Computed values

## an O vacancy in amorphous In-Ga oxide (In:Ga = 1:2), Fermi level at the conduction band minimum, against ½O2
HISS results
remark: a learned potential made the glass; not checked against measurements
σ(E_f) at the most stable site across samples, q = +2: 0.32 eV

## H interstitial in amorphous In-Ga-Zn-O (In:Ga:Zn = 1:1:2), EF = E_CBM, μ = ½E(H₂)
HISS results
remark: a learned potential made the glass; not checked against measurements
σ(E_f) at the most stable site across samples, q = +1: 0.16 eV

## oxygen vacancy in amorphous indium–gallium–zinc oxide (In:Ga:Zn atomic ratio 10:1:1), EF = E_CBM, μ = ½E(O₂)
r2SCAN results
remark: a learned potential made the glass; not checked against measurements
σ(E_f) at the most stable site across samples, q = +2: 0.19 eV

## interstitial H in amorphous Sn-Zn oxide (Sn:Zn = 1:2), Fermi level at the conduction band minimum, against ½H2
HSE06 (relaxed in HSE06) results
remark: a learned potential made the glass; not checked against measurements
σ(E_f) at the most stable site across samples, q = +1: 0.11 eV
std. dev. over samples of E_form at the lowest-energy site (charge -1, hydride sites only at charge -1): 0.21 eV